First-principles data

r2SCAN predicts that the (10-10) surface of Y10Ge3Sb3 (P-62m) (ending in GeSb over 2 Y) has a work function of 3.92 eV.
r2SCAN gives the (0001) surface plane of ScFe6Ge4 (R-3m) (terminated by half a layer of ScGe2, with 3 Fe beneath) a work function of 4.15 eV.